First-principles data

* TaNbGa2 in Pmc21: r²SCAN L* 76, a* (CIELAB colour) 1, b* value 1, C*ab 2
* Nb2MnRh3 in Cmmm: r²SCAN L* 82, a* (CIELAB colour) 0.00, b* value 0.00, C*ab 0.00
* BaCuGa in P213: r²SCAN L* 80, a* (CIELAB colour) -2, b* value 2, C*ab 3
* Pd3Se in Cmcm: r²SCAN L* 74, a* (CIELAB colour) 9, b* value 2, C*ab 9
* HfZr4Rh in C2/m: r²SCAN L* 80, a* (CIELAB colour) 1, b* value 4, C*ab 4
* Ti2PdSi2 in P4/mbm: r²SCAN L* 75, a* (CIELAB colour) 2, b* value 4, C*ab 4
* Mg4Pd3Cu in R-3m: r²SCAN L* 84, a* (CIELAB colour) 10, b* value 6, C*ab 12
* Mo3CrB4 in Amm2: r²SCAN L* 80, a* (CIELAB colour) -1, b* value 8, C*ab 8
* LaRh2GeSi in I4mm: r²SCAN L* 72, a* (CIELAB colour) 6, b* value -1, C*ab 6
* ScNi2Cu in P4/mmm: r²SCAN L* 84, a* (CIELAB colour) -1, b* value 5, C*ab 5
* TiFeRhPt in I-4m2: r²SCAN L* 82, a* (CIELAB colour) -1, b* value 4, C*ab 4
* La2Ag2In3 in Cmcm: r²SCAN L* 79, a* (CIELAB colour) -1, b* value 7, C*ab 7
* HfZr2 in Cmcm: r²SCAN L* 83, a* (CIELAB colour) -2, b* value 1, C*ab 2
* RhGa5 in Cmcm: r²SCAN L* 81, a* (CIELAB colour) -1, b* value -1, C*ab 1
* Sr2PdPt2 in C2/c: r²SCAN L* 73, a* (CIELAB colour) 1, b* value 3, C*ab 4
* Nb4CoSi in P4/mcc: r²SCAN L* 81, a* (CIELAB colour) -1, b* value 2, C*ab 3
* ZrRhGa2 in Cmcm: r²SCAN L* 74, a* (CIELAB colour) 4, b* value -1, C*ab 4
* Ba2In2Ge in C2/m: r²SCAN L* 72, a* (CIELAB colour) 0.00, b* value 1, C*ab 1
* La2Pd4ZnGa3 in P-4m2: r²SCAN L* 80, a* (CIELAB colour) -2, b* value 13, C*ab 14
* WNi2Ir in Pmmn: r²SCAN L* 83, a* (CIELAB colour) -1, b* value -1, C*ab 1
* DyMnGe in Pnma: r²SCAN L* 73, a* (CIELAB colour) -2, b* value -3, C*ab 3
* Cu2SBr2 in C2/m: r²SCAN L* 38, a* (CIELAB colour) 4, b* value -10, C*ab 11
* FeNi in C2/m: r²SCAN L* 82, a* (CIELAB colour) 1, b* value 3, C*ab 3
* La2Cu2Ag in Cmmm: r²SCAN L* 80, a* (CIELAB colour) 3, b* value 16, C*ab 16
* Ba2Zn5Ga3 in P-4m2: r²SCAN L* 80, a* (CIELAB colour) 1, b* value 0.00, C*ab 1
* Ba3Pd4Zn2In2 in P-3m1: r²SCAN L* 81, a* (CIELAB colour) -2, b* value 7, C*ab 8
* NbCoB3 in Cmcm: r²SCAN L* 79, a* (CIELAB colour) 1, b* value 4, C*ab 4
* Hf4GaAlC2 in P-6m2: r²SCAN L* 74, a* (CIELAB colour) 2, b* value 5, C*ab 5
* HfTiBiAs in P-6m2: r²SCAN L* 74, a* (CIELAB colour) 2, b* value -5, C*ab 5
* Mg4Cu3 in I4/mmm: r²SCAN L* 91, a* (CIELAB colour) -2, b* value 1, C*ab 2
* CoNi6Sn in P-6m2: r²SCAN L* 85, a* (CIELAB colour) -1, b* value 6, C*ab 6
* MgIr3B4 in Cmcm: r²SCAN L* 73, a* (CIELAB colour) -2, b* value -2, C*ab 2